Calculated properties

We ran DFT (PBE) on Hf<sub>3</sub>ZrPt<sub>4</sub>Ge<sub>4</sub> (#215) (remark: doubtful: it includes the strain energy of another functional's geometry) and found that its excess enthalpy over a mechanical mixture of F-43m ZrPtGe and F-43m HfPtGe is -0.797 meV atom⁻¹.